r2SCAN gives O on P's site next to interstitial H in zinc-blende InP [F-43m] (in its lowest form at each charge) a relaxation volume in charge state +2 with the Fermi level at the valence band maximum of 11.6 Å3, a relaxation volume for q = +2, EF at the CBM of 39.0 Å3, a minimum dE_f/dε over defect orientations for biaxial tensile strain in the (001) plane, q = +2, EF at the VBM of -61 meV/%, a largest (most positive) strain derivative of the formation energy among defect orientations, (001) biaxial tension, charge state +2, Fermi level at the valence band maximum of -14 meV/%, a strain sensitivity of the defect formation energy under [110] uniaxial tensile stress, signed minimum over orientations (q = +2, Fermi level at VBM) of -36 meV/% and a max ∂E_form/∂ε for [110] uniaxial stress, tension positive, maximum taken over orientations, charge state q = +2, εF = VBM of 15 meV/%. rev-vdW-DF2 predicts that an ordered monolayer of the alcohol C18H38O (R-OH → RO* + ½ H2, R = octadecyl) on adsorbate-free Ru(0001) surface (4.54 × 10¹⁴ molecules/cm², 2 per cell) (remark: this kind of calculation missed its lab check; such changes were mostly too negative) has a work function change upon coating of -1.85 eV. ωB97M-V//ωB97X-D3(BJ) predicts that gaseous CoF2Cl (name: chlorodifluorocobalt) has a Co 3d contribution to the orbital from which the electron is removed in vertical ionisation of 89 %, a Co 4s contribution to the orbital from which the electron is removed in vertical ionisation of 6 % and a root-mean-square radius of the orbital emptied on vertical ionisation of 0.8 Å. rev-vdW-DF2 on r²SCAN+rVV10 geometries gives one O atom on free-standing monolayer 1H-MoS2 with O in place of one S of the upper face (remark: barely checked against measurements) an adsorption energy at the most favorable site (isolated-atom reference, positive if exothermic) of 3.64 eV, an energy relative to ½ O2 (at its deepest site) of -0.58 eV and an energy relative to an adatom on the pristine sheet (at its deepest site) of -0.01 eV. r²SCAN on HSE06 geometries gives an interstitial Zr atom (Zr_i) in diamond cubic Si [#227] (charge +1, spin 3/2, about Td symmetry, nucleus: Si with 4 Si at 2.34 to 2.36 Å, 4.54 Å from the atom with the most spin, mean of 12 alike) a net unpaired spin inside the atomic Voronoi polyhedron of 0.012 electrons. RPBE//r²SCAN+rVV10 predicts that the reaction Ti* + 4 F* + 3 Hhfac(g) → Ti vacancy + TiF(hfac)3(g) + 3 HF(g) at a top Ti atom (originally bonded to 4 O and 2 F) on fluorinated anatase TiO2(101) surface bearing 10.3 F per nm² (1.16 nm² supercell) (remark: r2SCAN+rVV10 missed its lab check on which materials etch; the last uptake includes an O atom's return to its site) has an overall reaction energy per atom removed of 2.98 eV. transition-state theory on HSE06-D3(BJ)//r²SCAN+rVV10 predicts that the reaction O-[C4H12NSi]* + Ru(dmpd)2 → O-Ru(dmpd)* + [C4H12NSi]dmpd (Ru(dmpd)2 = bis(2,4-dimethylpentadienyl)ruthenium) at a full inhibitor layer of bis(dimethylamino)dimethylsilane (bound by SiMe2(NMe2)2 + H* → SiC4H12N* + C2H7N; 0.7 per nm²) on methylated a-SiO2 (SiOCH model) with 2.8 Si-CH3 and 1.4 OH per nm² (1.45 nm² supercell, gas pressure 10 Pa) (remark: not checked against measurements; from a constrained structure, not a true saddle; one patch of a glass that a learned potential made; the slab may have a lower form; with estimated vibrations) has a log10 of the forward rate constant from the adsorbed state (s⁻¹) at 250 °C of -34.9. r²SCAN + Boltzmann transport with a constant mean free path predicts that Rh2Ga9 [P21/c] (r2SCAN structure, axes b < a < c) (remark: this method missed its lab check) has a 295 K ordinary Hall coeff. (low field, avg. over directions, − for electrons, + for holes) of 1.52 ×10⁻¹⁰ m³/C.